First-principles data

Q: What does r2SCAN give for neutral niobium on the molybdenum site (Nb_Mo) in Nb4MoCN4 (space group P3m1) (periodic cell with 40 atoms)?
A: The average nearest-neighbor outward relaxation at the defect site is 0.028 Å and the maximum host-atom displacement is 0.040 Å.

Task: estimate the r²SCAN+D3(BJ)-ATM result for a fluorine substitutional on nitrogen (F_N) (next to 2 Hf and 4 Sc) in Sc5Hf3N8 (space group R-3m) (on 1 of 16 sublattice sites) (remark: doubtful: it includes the strain energy of another functional's geometry).
Answer: substitution energy E_sub 0.36 eV